## Ga3AlP4 [No. 121], substitutional Si impurity at the P site (Si_{P})
r2SCAN, against HSE06's band edges results
defect's deepest level, from the nearer band edge: 0.30 eV
dopant acceptor level above the valence-band top: 0.30 eV

## PrInO3 [No. 62]
r2SCAN (on a learned potential's structures, which DFT didn't relax again where its forces were small, with any size correction from that potential's own relaxations) results
migration barrier for interstitial Cu along the easiest path: 0.322 eV

## Ir3Sn4 [No. 62]
DFT-PBEsol results
shear modulus: 56 GPa
Young's modulus: 149 GPa

## MgGeTeO6 [P312]
hybrid DFT (HSE06) results
theoretical band gap: 4.70 eV

## CsTbMgTe3 [No. 63]
the study of doping limits (r2SCAN, against HSE06's band edges) results
n-type doping limit below the conduction-band bottom: -0.12 eV
p-type doping limit above the valence-band top: -0.01 eV

## stannite Cu2ZnSnSe4 (110)
r2SCAN+rVV10 results
surface energy: 0.59 J/m2

## Ca5Rh14B10 (010) [No. 69]
DFT (r2SCAN) results
work function: 3.81 eV

## ZrTi2O6 (010) [No. 1], alternative slab cut
DFT (r2SCAN) results
surface energy: 1.19 J/m2

## Zr2GaSb3 [No. 115]
DFT (r2SCAN) results
energy of formation: -0.66 eV/atom

## BiAsSe3 [No. 160]
HSE06+D3 results
net moment: 0.00 μB/atom

## Hf15ZrC8N8 [P1]
DFT (r2SCAN) results
density: 12.78 g/cm³
energy above competing phases: 9 meV/atom
cohesive energy: 7.82 eV/atom
states at Fermi level: 0.20 per eV per atom

## LaSbS3 [No. 14]
r2SCAN+D4 results
density: 4.20 g/cm³
energy above competing phases: 53 meV/atom

## Cu2Al2TeSe3 [No. 5]
r2SCAN+rVV10 results
density: 4.99 g/cm³
energy above competing phases: 15 meV/atom
cohesive energy: 3.93 eV/atom

## Na2LiCl3 [No. 164]
DFT (r2SCAN) results
bulk modulus: 30 GPa

## LaMnSbO6 [No. 149]
r2SCAN+U results
volume: 13.2 Å³/atom

## RbCu2TaTe4 [Ama2]
hybrid DFT (HSE06) results
theoretical band gap: 1.87 eV

## BaSnF6 [No. 148]
hybrid DFT (HSE06) results
theoretical least direct gap: 7.83 eV
theoretical band gap with spin-orbit coupling: 7.83 eV

## BaPd3Tl2 [P6mm], (21-32) surface
DFT (r2SCAN) results
surface energy: 0.86 J/m2

## monoclinic InTaO4 (010)
HSE06, as a correction to r2SCAN results
electron affinity by HSE06: 2.68 eV
ionisation energy by HSE06: 7.99 eV

## Sc15In16SbO48 [No. 146], ISPIN = 1
r2SCANh results
density: 5.78 g/cm³

## PbHgO2 (11-20) [No. 166], atoms: as cut, against: Si
band alignment in G0W0 (on r2SCAN's bands) results
ionisation energy by G0W0: 5.47 eV
electron affinity by G0W0: 3.25 eV
barrier for electrons from silicon by G0W0: 1.37 eV
barrier for holes from silicon by G0W0: -0.46 eV
limiting barrier from silicon by G0W0: -0.46 eV

## bct Sn (101) [No. 139]
DFT (r2SCAN) results
surface energy: 0.33 J/m2
observed: Sn (phase not stated): mean surface energy = 0.685 J/m² (at high temperature, zero creep)

## MnCo2Ga8 (110) [No. 65]
DFT (r2SCAN) results
work function: 4.44 eV

## Sr3Ga2O6 [No. 166]
hybrid DFT (HSE06) results
theoretical least direct gap: 4.47 eV
theoretical band gap with spin-orbit coupling: 4.43 eV
density: 4.63 g/cm³
energy above competing phases: 55 meV/atom

## ErCoC2 (100) [No. 38], ISPIN = 1
DFT (r2SCAN) results
surface energy: 2.05 J/m2

## Sc3Ni6Ge2 [Im-3m]
r2SCAN+rVV10 results
volume: 13.8 Å³/atom

## benitoite-type BaTiSi3O9
DFT (r2SCAN) results
shear modulus: 62 GPa
Young's modulus: 158 GPa

## anti-NiAs-type NbN, interstitial B (B_{i})
DFT (r2SCAN) results
binding energy of one added B atom: -5.58 eV
volume that one added B atom takes up: 9.6 Å³
change of the cell's net moment with one B atom added: 0.00 μB

## Ti2NbPd (110) [No. 225], slab: large
RPBE results
adsorption energy of H by RPBE: -0.85 eV
adsorption energy of S by RPBE: -2.927 eV
adsorption energy of H less that of S by RPBE: 2.08 eV

## PdTe (100) [No. 84]
r2SCAN+rVV10 results
remark: perhaps lowered by a distortion
surface energy: 0.85 J/m2

## Ta6W [No. 148]
r2SCAN+rVV10 results
volume: 17.5 Å³/atom

## Na3Ga3Te2O12 [No. 230]
hybrid DFT (HSE06) results
theoretical band gap: 4.00 eV